Cu [Fm-3m], Cl-N pair (Cl on Cu's site and interstitial N), 108-site supercell by PBEsol on rescaled r²SCAN geometries (remark: not checked against measurements) => maximum binding energy among the configurations examined (attraction positive) 0.273 eV
amorphous Ga-Zn oxide (Ga:Zn = 1:5), O atom (neighbours Zn at 1.81 Å (which has 3 O), Zn at 1.98 Å (4 O), Zn at 2.01 Å (4 O); 3.54 Å from the defect) at interstitial H (charge -1; as H on metal; nearest metals Zn at 1.6 Å, Zn at 1.8 Å, Zn at 2.6 Å, Ga at 2.9 Å and Zn at 3.2 Å) by HSE06 on r²SCAN geometries (remark: such values missed their lab check; a learned potential made the glass; usually not the lowest form at this charge; the sign means little, as η is near 1) => ¹⁷O quadrupole coupling constant (C_Q) 3.34 MHz, EFG tensor asymmetry 0.92
amorphous Ga2O3, Ga atom (bonded to 4 O; to 5 O without the defect; 3.84 Å from the defect) at an O vacancy (charge +2; the missing O was bonded to 3 Ga; nearest metals Ga at 2.2 Å, Ga at 2.3 Å, Ga at 2.7 Å, Ga at 3.3 Å and Ga at 3.8 Å) by HSE06 on r²SCAN geometries (remark: such values missed their lab check; a learned potential made the glass; the sign means little, as η is near 1) => ⁷¹Ga NMR quadrupolar coupling parameter C_Q -15.0 MHz
In-doped wurtzite GaN with In on 25% of cation sites, stress-free, Ga36In12N48 SQS supercell, one configuration, monodomain by r²SCAN+rVV10 (remark: not checked against measurements) => piezoelectric modulus e33 0.95 C m⁻², piezoelectric modulus e31 -0.50 C m⁻², piezoelectric modulus e15 -0.35 C m⁻², substrate-clamped piezoelectric coefficient (e31,f) -0.78 C m⁻²
a-In–Ga–Zn–O with cation ratio In:Ga:Zn = 4:2:3, Ga atom (bonded to 4 O; 3.09 Å from the defect) at an O vacancy (charge 0; the missing O was bonded to 3 In and 1 Zn; nearest metals Zn at 1.8 Å, In at 2.1 Å, In at 2.6 Å, In at 2.7 Å and Ga at 3.1 Å) by LAK on r²SCAN geometries (remark: such values missed their lab check; a learned potential made the glass) => ⁷¹Ga NMR quadrupolar coupling parameter C_Q 21.5 MHz
surface reaction SiI2OC(CH3)(CHC(CH3)(O))(ads) → SiIOC(CH3)(CHC(CH3)(O))(ads) + I(ads) on IrSi(011) with Si termination (b < a < c setting) by optB88-vdW//rev-vdW-DF2 (remark: the same calculation in rev-vdW-DF2 missed its lab check) => barrier height from the adsorbed reactant to the transition state 0.17 eV
the reaction Mo(acac)* → Mo(CH3C(O)CC(CH3)O)* + H* on Mo(110), acac: acetylacetonate by optB88-vdW//rev-vdW-DF2 (remark: the same calculation in rev-vdW-DF2 missed its lab check) => barrier height from the adsorbed reactant to the transition state 0.59 eV
amorphous SiO2 on amorphous InGaZnO4 (model 2), In atom (bonded to 5 O at 2.03 to 2.34 Å; 2.4 Å from the defect's centre; 1.4 Å into the amorphous InGaZnO4 from the interface) at an O vacancy (charge +2; 0.4 Å into the amorphous SiO2 from the interface) in a stack by r²SCAN ΔSCF on HSE06 geometries (remark: atoms' shifts narrowly missed their lab check; one small model of the interface; includes a wider rearrangement of the stack; a final state kept from drawing electrons into an empty level) => In 3d core-level shift relative to the same atom in the defect-free structure 1.02 eV
abstraction MoO2Br2(g) + SiCl3(g) → MoO2Br(g) + SiBrCl3(g) by transition-state theory with Eckart tunneling on ωB97M-V//ωB97X-D3(BJ) (remark: not checked against measurements; overstated, as the saddle lies below the reactants) => log₁₀ reaction probability per collision (100 °C, high-pressure limit) -4.0, log₁₀ reaction probability per collision (200 °C, high-pressure limit) -4.4, log₁₀ reaction probability per collision (300 °C, high-pressure limit) -4.6, log₁₀ reaction probability per collision (400 °C, high-pressure limit) -4.8
the gas-phase reaction ZnCl(hfac) → ZnCl + hfac, hfac: hexafluoroacetylacetonato by PBE0-D3(BJ) (remark: not checked against measurements) => bond dissociation enthalpy, ΔH_298 404.2 kJ mol⁻¹, molar reaction entropy Δ_rS_m at 298 K and 1 bar 191 J/(mol K)
Mo-Al compound Mo3Al [Pm-3n], isolated 0.75 nm thick (111) slab, 11 atomic layers thick, Al-terminated top and bottom, current in the [1-21] direction at 300 K by PBEsol on rescaled r²SCAN geometries (remark: not checked against measurements) => Sharvin conductance per width GSh/W at a Fermi-level offset of -0.2 eV 2.45 G₀/nm, Sharvin conductance per width GSh/W at a Fermi-level offset of -0.1 eV 2.07 G₀/nm, Sharvin conductance per width GSh/W at a Fermi-level offset of +0.1 eV 3.41 G₀/nm, Sharvin conductance per width GSh/W at a Fermi-level offset of +0.2 eV 2.70 G₀/nm
transformation of surface-bound MoO(NH2)Cl into surface-bound MoO(HCl)(NH) on the Mo/N-terminated (001) facet of β-phase Mo2N by r²SCAN+rVV10//rev-vdW-DF2 (remark: this method puts whole depositions too far uphill) => ΔE_rxn (species adsorbed separately) 2.04 eV
zinc-blende GaAs [F-43m], Sc on Ga's site, neutral, 1e20 defects/cm³ by PBEsol (partly with r²SCAN force constants) + T-matrix and Boltzmann transport (remark: the same calculation in r2SCAN missed its lab check; from a small supercell, whose images affect the defect strongly) => mode-averaged phonon-defect scattering rate at ν = 0.5 THz 0.13 ns⁻¹, mode-averaged phonon-defect scattering rate at ν = 1 THz 3.4 ns⁻¹, mode-averaged phonon-defect scattering rate at ν = 1.5 THz 55 ns⁻¹, mode-averaged phonon-defect scattering rate at ν = 2 THz 83 ns⁻¹, mode-averaged phonon-defect scattering rate at ν = 3 THz 37 ns⁻¹, mode-averaged phonon-defect scattering rate at ν = 4 THz 3.8 ns⁻¹
bare monoclinic HfO2(-111), Hf atom (bonded to 4 N, and to 2 O of the surface) of intact adsorbed Hf(NMe2)4, coverage 0.76 per nm² by HSE06 ΔSCF on r²SCAN+rVV10 geometries (remark: its lab check passed, but had no case like this; its calibration, in a metal, may not carry over; less sure for a transition metal in a compound) => EB(Hf 4f7/2) (adsorbate-free surface E_vac = 0, calibrated to one experimental line) 20.56 eV
second transition state for Ge–Si bond cleavage in the SiGe cluster model Ge(SiH3)(OH)2-SiH3 by HF and H3O⁺ in aqueous solution, 3 further explicit waters, etchant at 1 mol/L, its parts already together, associative path; at this point: Ge-Si breaks and H transfer by ωB97M-V/SMD//B3LYP-D4 => WBI(Ge–Si_leaving) 0.08, intrinsic atomic orbital (IAO) charge on the Ge center 1.35 e, net atomic charge of the leaving Si from IAO population analysis -0.26 e
bare Si(100), with buckled dimers (p(2×2)), C atom (in C3H9Si; bonded to 3 H and Si; one of 3 alike) of the adsorbed product of the step SiMe3Cl → SiMe3* + Cl*, coverage 0.85 per nm² by r²SCAN ΔSCF on r²SCAN+rVV10 geometries (remark: not checked against measurements; the product may have lower forms) => C 1s core-level shift with respect to C bound to 3 H and Si in gaseous trimethylchlorosilane -1.14 eV, initial-state part of the C 1s shift (relative to C bonded to 3 H and Si in gaseous SiMe3Cl) 0.43 eV, final-state (screening) part of the C 1s shift (relative to C bonded to 3 H and Si in gaseous SiMe3Cl) -1.57 eV
Ta [Im-3m], Li_Ta by r²SCAN + defect scattering theory => dilute-limit defect resistivity per at.% 4.63 μΩ cm per at.%
formation of the CrOF⁺/F⁻ ion pair in electron collisions with free CrOF2 molecules by CCSD(T)//ωB97X-D3(BJ) (remark: not checked against measurements; some of this molecule's thresholds have a large triples correction; spin-contaminated) => minimum energy thermochemically required for the reaction at 0 K 11.05 eV
one Ru atom on free-standing pristine monolayer 1H-NbS2 by rev-vdW-DF2 (remark: the same calculation in r2SCAN+rVV10 missed its lab check) => binding energy at the most stable site, relative to the free atom (positive = bound) 6.45 eV, transition-state energy for penetration relative to the free atom -3.62 eV, lowest-energy-site energy with respect to bulk ruthenium 0.71 eV, transition-state energy for passing through the sheet, relative to bulk Ru 3.54 eV
OH-covered SiO2 (0001) surface (α-quartz model) with 9.7 silanediol-type hydroxyls per nm², counted as OH, etch step (*O)SiF3 + HF(g) + H2O(g) → *OH + H2O(g) + SiF4(g) (HF breaking the last Si-O back bond, with H2O as the proton's relay; once the site has reacted with 1 HF), surface area of 1.44 nm² per cell by RPBE//r²SCAN+rVV10 (remark: not checked against measurements) => E_coads of both molecules before reaction (negative if bound) -0.70 eV, overall reaction energy, separated reactants to separated products -1.08 eV, energy of the adsorbed product state with respect to the separated reactants -0.31 eV, energy to desorb both gaseous products -0.77 eV
amorphous Si3N4 with 4.3 NH2 and 4.3 NH per nm², reaction Hhfac → hfac* + H* (by O-H scission, opening one of the surface's Si-N bonds; Hhfac = hexafluoroacetylacetone (enol)), 1.16 nm² cell by HSE06-D3(BJ)//r²SCAN+rVV10 (remark: not checked against measurements; its edge-sharing tetrahedra may be unusually reactive; one patch of a glass that a learned potential made; the slab has a lower form) => reaction energy before product desorption, relative to the separated reactants -0.76 eV
amorphous-phase In2O3, O atom (bonded to 4 In; 3.28 Å from the defect) at an O vacancy holding one H (charge +1; as H on metal; the missing O was bonded to 3 In; nearest metals In at 2.3 Å, In at 2.7 Å, In at 2.8 Å, In at 2.8 Å and In at 3.6 Å) by r2SCAN meta-GGA (remark: not checked against measurements; a learned potential made the glass; without the cell's charged background, about 0.2 eV higher per unit of positive charge; with the core hole its sign may differ) => initial-state O 1s core-level binding energy shift relative to the O average in the defect-free film 0.31 eV, initial-state ΔBE(O 1s) vs. the same atom without the defect 0.10 eV
OH-terminated α-Al2O3(0001) with a bridging-OH coverage of 15.3 per nm², reaction O-H* + O-TiCl3* → (O)2TiCl2* + HCl (later ligand exchange; following O-H* + TiCl4 → O-TiCl3* + HCl; the grafted Ti is bonded to one O and two OH of the surface), A = 1.37 nm² per surface cell by rev-vdW-DF2//r²SCAN+rVV10 (remark: not checked against measurements) => reaction energy with products at infinite separation 1.22 eV, energy change of reaction up to the adsorbed products 0.67 eV, energy cost of desorbing the gaseous product from the surface 0.55 eV
gas-phase electron-impact dissociative ionization GeCl3(OCH2CF3) + e⁻ → OCH2CF3⁺ (rearranged) + GeCl3 + 2e⁻ by B2GP-PLYP-D3(BJ)//ωB97X-D3(BJ) (remark: not checked against measurements) => minimum energy thermochemically required for the reaction at 0 K 11.53 eV
the gas-phase dissociative electron attachment e⁻ + Hf(NMe2)2(NEtMe) → Hf(NMe2)2 + NEtMe⁻ by B2GP-PLYP-D3(BJ)//ωB97X-D3(BJ) (remark: not checked against measurements) => minimum energy thermochemically required for the reaction at 0 K 3.21 eV
Ti substituted at the Ru position in non-crystalline Ru37Ta37N26, averaged over the different sites by RPBE on r²SCAN geometries (remark: not checked against measurements; a learned potential made the glass; only 2 sites gave a value) => ΔE_sub, reference: bulk Ti, bulk Ru -0.64 eV
AlMe2Cl adsorbed on fluorinated monoclinic ZrO2(-111), with 18.0 F per nm², undissociated, 0.75 molecules/nm² by ωB97M-V//r²SCAN+rVV10 (remark: not checked against measurements; counts from the monomer, though the vapour can be largely dimers; the surface is metastable, as it has a lower form; at best metastable, as a reacted form is lower in r2SCAN+rVV10; a bond of the surface opens) => Ead (negative values indicate attraction to the surface) -1.49 eV
Li-In compound Li5In4 [P-3m1], crystal structure from r2SCAN by HSE06 hybrid DFT => mean Fermi velocity vF 11.0 ×10⁵ m/s
4H-SiC [P63mc], Be on C's site, on the quasi-cubic site of C, net spin 2 μB at charge 0 and 1 μB at charge -1 by HSE06 hybrid DFT (remark: the same atoms are lower as another defect; the spin is unsure; such energies were too low in their lab check) => Eem^vert (e⁻ capture, initial q = 0) 1.05 eV, E_abs for electron photoemission to the conduction band from q = -1 (vertical) 1.92 eV, vertical photoluminescence energy for hole capture at charge -1 1.23 eV, vertical absorption energy for exciting a valence band electron to the defect at charge 0 2.09 eV
a-In–Ga–Zn–O with cation ratio In:Ga:Zn = 2:1:2, Zn atom (bonded to 4 O at 1.87 to 2.16 Å), undefected host, quenched structure no. 2 by r2SCAN meta-GGA (remark: such values missed their lab check; a learned potential made the glass) => C_Q(⁶⁷Zn) 33.2 MHz, EFG tensor asymmetry 0.27
6-cation-layer rutile (P42/mnm) TiO2(101) slab in vacuum, under -2% biaxial strain, clean surfaces by one-shot HSE06 on r²SCAN+rVV10 orbitals and geometries (remark: not checked against measurements) => specific surface energy (mean of both faces, relative to the equally strained crystal) 1.1 J m⁻²
bare (110) face of tungsten, reaction Hf(OtBu)4 → Hf(OtBu)3* + OtBu* (Hf(OtBu)4 = tetrakis(tert-butoxo)hafnium) at a full inhibitor layer of pyridine (bound by pyridine → C5H4N* + ½ H2; 4.7 per nm²), supercell area 1.48 nm², p_gas = 10 Pa by transition-state theory on rev-vdW-DF2//r²SCAN+rVV10 (remark: not checked against measurements; a structure isn't fully relaxed; from a constrained structure, not a true saddle; the final products' energy is unknown; the inhibitors move aside, over an unknown barrier; with estimated vibrations) => log10 of the net rate per site in s⁻¹ at 150 °C, ignoring competing reactions -61.8, log10 of the net rate per site in s⁻¹ at 250 °C, ignoring competing reactions -51.4, log10 of the net rate per site in s⁻¹ at 350 °C, ignoring competing reactions -44.3